Simulation summary

Compound & System & Method & Remark & Energy relative to the bulk monoclinic (P21/c) phase and free H2O at 0 K [meV per cation] & Energy of the crystal that it was cut from relative to the bulk monoclinic (P21/c) phase [meV per cation] \\
\hline
isolated slab with 8 metal-atom layers built from bulk P21/c Hf$_{0.5}$Zr$_{0.5}$O$_2$ in the (110) orientation & alternating planes of hafnium and zirconium, uptake of 5 H$_2$O per 38 Å² cell on each face & PBEsol on r²SCAN+rVV10 geometries & not checked against measurements & -282.3 & 0.1 \\